Be on Al's site in alpha-Al2O3 (space group R-3c) (charge +1, spin 1, about C1 symmetry, nucleus: Al with 6 O at 1.84 to 2.02 Å, 1.98 Å from the atom with the most spin) was studied in DD-PBE0 on HSE06 geometries, where its ²⁷Al CQ equals 5.25 MHz and its Voronoi spin population of the atom equals -0.011 electrons.